Computed values

Q: What does r²SCAN give for BaCu2Zn in R3m?
A: The atomic volume is 22.4 Å3/atom.

Q: What does r²SCAN give for Ba3Sr2Ag2 in C2/m?
A: The atomic volume is 45.7 Å3/atom.

Q: What does r²SCAN give for Ca3Ga3Al2 in Cmcm?
A: The atomic volume is 22.6 Å3/atom.

Task: estimate the r2SCAN+rVV10 result for Tl2YbP2S7 in C2/m.
Answer: atomic volume 24.6 Å3/atom

Task: estimate the r2SCAN+rVV10 result for BiO(NO3) in Pcca.
Answer: atomic volume 12.2 Å3/atom

Q: What does r²SCAN give for RuPt in P4/nmm?
A: The atomic volume is 14.4 Å3/atom.

Q: What does r²SCAN give for YMg6Cu6 in Immm?
A: The atomic volume is 16.5 Å3/atom.

Task: estimate the r²SCAN result for GdNp2O2Se3 in I4/mmm.
Answer: atomic volume 21.7 Å3/atom

Q: What does r²SCAN give for Ca2CuIrO6 in C2/m?
A: The atomic volume is 11.8 Å3/atom.

Q: What does r2SCAN+U give for Li3FeIn2O6 in C2/m?
A: The atomic volume is 10.3 Å3/atom.

Q: What does r2SCAN+U give for Li3Co(CO3)(PO4) in P21/m?
A: The atomic volume is 10.0 Å3/atom.

Task: estimate the r²SCAN result for Ti2Ni2In in P4/mbm.
Answer: atomic volume 14.7 Å3/atom

Q: What does r2SCAN+U give for KBa2Cr2F11 in I4/mmm?
A: The atomic volume is 16.5 Å3/atom.

Task: estimate the r²SCAN result for Fe7Ge4 in P-6m2.
Answer: atomic volume 13.1 Å3/atom

Q: What does r2SCAN+rVV10 give for Rb2AuInBr6 in P1?
A: The atomic volume is 33.0 Å3/atom.

Task: estimate the r2SCAN+U+rVV10 result for HgMn4Br8 in R-3m.
Answer: atomic volume 35.3 Å3/atom